Calculated properties

According to r2SCAN+rVV10, CeThO4 (01-13) [#164] has a surface formation energy of 1.31 J/m².

At the PBEsol level, Hf5Ge3B (10-10) [#193] shows a surface formation energy of 1.85 J/m².